Mg2RhAl4Ge2 in C2/m, #12, substitutional zinc on the aluminum site, substituted fraction x = 1/16 by HSE12s => density of states within about 0.4 eV of the Fermi level 0.153 states/eV per atom
Ti3TaAl4 in C2/m, #12 by HSE06 => density of states within about 0.4 eV of the Fermi level 0.504 states/eV per atom
GaAl2P3 in P31m, #157, (10-10) face, 17.3 Å thick layer by SCAN+rVV10 => electron affinity 3.85 eV
Sr3As2 (tristrontium diarsenide) in Immm, #71, (010) face, 11.9 Å thick layer by PBEsol => surface energy 0.43 J/m2
YAlO3 (yttrium monoaluminate) in Pnma, #62 by HSE06+BSE => refractive index at 589 nm with excitons 2.028; vs lab value: refractive index 1.95
MnCo2Ge in I4/mmm, #139 by PBEsol => transverse speed of sound in a polycrystal 3.380 km/s, elastic Debye temperature 501.1 K
Ca5Ag4Zn in P4/mmm, #123, (110) face, 7.8 Å thick layer by HSE06 (remark: doubtful) => density of states within about 0.2 eV of the Fermi level 0.620 states/eV per atom
La2Pt3Al4Sn in P-4m2, #115, substitutional lead on the tin site, substituted fraction x = 1/4 by r²SCAN => lattice constant a 4.392 Å, lattice constant c 10.62 Å, mean distance from the doped site to its 4 nearest neighbours 2.721 Å, change in volume per atom 0.425 %
Sr2AgCu3P4 in P-4m2, #115, neutral vacancy on the phosphorus sublattice (site 2 of 3), 30-atom supercell by rev-vdW-DF2 => density of states within about 0.4 eV of the Fermi level 0.342 states/eV per atom
Co2Ni2Cu, (10-10)-oriented film, ~8 Å thick, indexed on the ordered crystal's axes, outermost Ni replaced by Pt by PBEsol => net magnetic moment 0.90 μB/atom
Rh2AgGa2 in P4/mbm, #127, (100) face, 7.1 Å thick layer by r²SCAN => work function 4.52 eV
Ti3Co2Al3 in P-62m, #189, (10-10) face, 11.6 Å thick layer by WC (remark: doubtful: it includes the strain energy of another functional's geometry) => surface energy 2.65 J/m2
B1 columbium carbide, substitutional lead on the niobium site, substituted fraction x = 1/16 by HSE06 => density of states within about 0.4 eV of the Fermi level 0.293 states/eV per atom
Sc3Te2Se2 in C2/m, #12 by r2SCAN-L (remark: doubtful: it includes the strain energy of another functional's geometry) => formation energy -1.61 eV/atom
Ru2Co2CuAl5 in P4/mmm, #123 by HISS => calculated band gap 0.00 eV
LaNi6Si4 in P-6m2, #187, substitutional bismuth on the silicon site (9-fold site), substituted fraction x = 1/12 by PBEsol => substitution energy 2.72 eV
Mn2ZrWO8 in Cmmm by r2SCAN+rVV10 (remark: not the ground state; doubtful) => mean electron effective mass 1.52 m_e
La2PdCuGe2 in P-6m2, (11-20) surface, 6.4 Å film by PBEsol => work function 3.68 eV
SrBiO3 in R3, #146, neutral vacancy on the strontium sublattice (site 1 of 2), 30-atom supercell by optB88-vdW (remark: doubtful) => net spin moment of the cell 0.249 μB, largest spin moment on one atom 0.037 μB
CoPtNi6 in P-6m2, #187 by rev-vdW-DF2 => density of states within about 0.4 eV of the Fermi level 1.540 states/eV per atom, spin polarisation near the Fermi level -64.51 %, largest spin moment on one atom 1.840 μB
Hf2AlN in R-3m, #166, (11-20) face, 9.5 Å thick layer by SOGGA => density of states within about 0.2 eV of the Fermi level 0.426 states/eV per atom
Sb6Se2Te7 in Cm, #8, atomically thin sheet, 1L by rVV10 => formation energy -0.06 eV/atom
CuC2NH2Br in P-1, #2 by rVV10 => calculated smallest direct gap 1.163 eV
Sn3Se4 in C2/m, #12, (001) face, 6.2 Å thick layer by HISS => ionization energy 5.72 eV